DFT results

| Compound | Symmetry | System | lab value | Theory | Calculated band gap [eV] |
|---|---|---|---|---|---|
| SnAlTa6 | Pm-3 | keeping the Ta6AlGe lattice | - | HSE06 hybrid DFT | 0.00 |
| SnGa2Si3O11 | P1 | - | - | rVV10 | 2.13 |
| monoclinic Y2O3 | C2/m | - | Y2O3 (cubic, Ia-3): band gap = 5.6 eV | PBE0 | 6.36 |
| PdNa2S2 | Immm | - | - | HSE06 hybrid DFT | 1.63 |